Computed values

PBE+D3(BJ) predicts that W3MoSe8 [P-6m2] (at 2 GPa) has a ΔV/V0 of -3.357 %.
rev-vdW-DF2 gives ReNbTe₄ [#156] (external pressure of 3 GPa) a ΔV/V0 of -7.534 %.
PBEsol predicts that Sn₂SeTe [#166] (external pressure of 3 GPa) has a ΔV/V0 of -5.154 %.
r2SCAN gives HgZnSe₂ [#156] (external pressure of 4.5 GPa) a ΔV/V0 of -6.740 %.
r2SCAN predicts that Pb5C3Ge2 [P3m1] (at 1.5 GPa) has a ΔV/V0 of -3.544 %.
PBEsol predicts that In₂Ga₃PAs₄ [#160] (external pressure of 4 GPa) has a ΔV/V0 of -5.325 %.
PBE+D3(BJ) gives BiTaS2Se2 [P3m1] (at 1.5 GPa) a ΔV/V0 of -3.585 %.
PBE predicts that InAl₂P₃ [#156] (external pressure of 6 GPa) has a ΔV/V0 of -6.751 %.
rev-vdW-DF2 predicts that Sn2Si3C4Ge [R3m] (at 4.5 GPa) has a ΔV/V0 of -4.541 %.
PBE gives WMoO₆ [#123] (external pressure of 7.5 GPa) a ΔV/V0 of -3.154 %.
PBEsol gives AlTaO₄ [#115] (external pressure of 6 GPa) a ΔV/V0 of -2.782 %.
r2SCAN predicts that rutile-type CaBr₂ (external pressure of 1 GPa) has a ΔV/V0 of -3.125 %.
r2SCAN predicts that Ga₅AlSb₆ [#156] (external pressure of 4.5 GPa) has a ΔV/V0 of -6.806 %.
PBE predicts that Na₃CuI₄ [#166] (external pressure of 1 GPa) has a ΔV/V0 of -4.298 %.
PBE gives SnSi₆C₇ [#160] (external pressure of 2 GPa) a ΔV/V0 of -1.003 %.
PBEsol predicts that HgZnS₂ [#156] (external pressure of 2 GPa) has a ΔV/V0 of -2.829 %.
PBE gives Sn₂Si₃Ge₄C [#156] (external pressure of 8 GPa) a ΔV/V0 of -9.641 %.
PBE+D3(BJ) gives MoReS₄ [#164] (external pressure of 2 GPa) a ΔV/V0 of -3.284 %.
PBE+D3(BJ) gives S [#154] (external pressure of 4.5 GPa) a ΔV/V0 of -20.35 %.
PBEsol predicts that NaCu₃O₂ [#166] (external pressure of 2.5 GPa) has a ΔV/V0 of -3.025 %.
r2SCAN predicts that InGa₂BN₄ [#156] (external pressure of 12 GPa) has a ΔV/V0 of -5.569 %.
PBEsol gives La2GaAlO6 [P4/mmm] (at 2.5 GPa) a ΔV/V0 of -1.200 %.
r2SCAN gives BaTi₂HfO₆ [#123] (external pressure of 8 GPa) a ΔV/V0 of -3.760 %.
PBE gives ZrTaCSi [#160] (external pressure of 4 GPa) a ΔV/V0 of -2.184 %.